Simulation summary

According to HSE06, C on Si's site near the interface of nitrided SiO2 on the polar faces of 4H-SiC (3.2 Å into the 4H-SiC from interface 1, the Si face, (0001), of 4H-SiC against nitrided SiO2, at a site bonded to 4 C) (remark: one site in one model) has a net spin moment (charge state 0) of 0.00 μB, a length of the C atom's shortest bond, to C (charge state 0) of 1.647 Å and an intrinsic atomic orbital (IAO) charge of the C atom (charge state 0) of 0.10 e.
According to HSE06, a Ge dangling bond (backed by two Si and one Ge) with N in place of the Ge near the interface of SiO2 on relaxed Si0.75Ge0.25(001) (within Si₀.₇₅Ge₀.₂₅, 0.9 Å from interface no. 1) (remark: one site in one model) has a net spin moment (charge state -2) of 0.00 μB, a length of the N atom's shortest bond, to Si (charge state -2) of 1.634 Å and an intrinsic atomic orbital (IAO) charge of the N atom (charge state -2) of -1.16 e.
According to HSE06, V_As+H near the interface of Al₂O₃ and As-terminated GaAs(001) (at a depth of 0.7 Å in GaAs, measured from interface 1 between its upper As-terminated (001) face and Al₂O₃) (remark: one site in one model; its depth differs with its charge) has a net spin moment (charge state 0) of 0.00 μB, a length of the H atom's shortest bond, to Al (charge state 0) of 1.654 Å and an intrinsic atomic orbital (IAO) charge of the H atom (charge state 0) of -0.24 e.
At the rev-vdW-DF2 on r2SCAN+rVV10 geometries level, one HF molecule on free-standing monolayer 1H-MoS₂ with two S vacancies, one in each face at the closest possible separation (chemisorbed in dissociated form) (remark: one such state, which may not be the lowest) shows a net spin moment of 2 μB.